Calculated properties

## underdense amorphous InGaZnO₄ of density 4.75 g/cm³, O atom (bonded to 2 Ga and 1 Zn; 2.82 Å from the defect) at an O vacancy (charge 0; the missing O was bonded to 1 In and 2 Zn; nearest metals In at 2.0 Å, Zn at 2.2 Å, Zn at 2.6 Å, Ga at 3.1 Å and Ga at 3.3 Å)
LAK on r²SCAN geometries results
remark: such values missed their lab check; a learned potential made the glass; includes a lasting rearrangement of the glass
NQCC C_Q for ¹⁷O: 4.11 MHz